First-principles data

We ran DFT-r2SCAN on Ce-doped In₂O₃ (Ia-3, 6.25% of In sites substituted, 1.9×10²¹ cm⁻³) (periodic array of neutral dopants, site beside 6 O, at the undoped r2SCAN lattice, a competing form, moved to the site beside 6 O, site symmetry -3) (remark: not checked against measurements) and found that its ΔE relative to the preferred form with site symmetry 2 is 0.03 eV, its mean NN distance dNN of Ce is 2.313 angstrom, its off-centre displacement of cerium is 0.00 angstrom and its magnetic moment per dopant atom is 0.73 Bohr magnetons.